Computed values

[r2SCAN+rVV10//rev-vdW-DF2] CH₂C(CH)CH₂* on Si-terminated t-MoSi₂(112) (remark: the same calculation in rev-vdW-DF2 missed its lab check): formation energy w.r.t. CH₄(g) + H₂(g) = 3.74 eV
[HISS] nitrogen substituting for oxygen in amorphous InGaZnO₄ with a low density of 4.75 g/cm³, parent site O, CN = 3: Ga 1.82 Å, In 2.15 Å, In 2.16 Å, Fermi level: CBM, references: ½N₂, ½O₂ (remark: a learned potential made the glass; not checked against measurements, and a related check on crystals missed; a single hole may be bound too weakly; one site in one model): defect formation energy E^f[X^q] for q = 0 = 4.61 eV